Simulation summary

H$_3$O⁺-mediated acid hydrolysis of Si(OH)$_3$-F at the silicon–fluorine bond in aqueous media, 6 extra explicit H2O, [etchant] = 1 M, associative pathway by ωB97M-V/SMD//B3LYP-D4 (remark: this method missed its lab check; probably too high, as the hydronium must stay beside the bond) => electronic energy ΔE of the product complex referenced to the free reactants -22.4 kJ mol⁻¹
the aqueous cleavage of the Si-Ge bond of Si(OH)2F-GeH3 (a cluster model of SiGe) by HF, 3 further explicit waters, etchant at 1 mol/L, associative path by ωB97M-V/SMD//B3LYP-D4 (remark: this method missed its lab check) => electronic energy ΔE of the product complex referenced to the free reactants -144.3 kJ mol⁻¹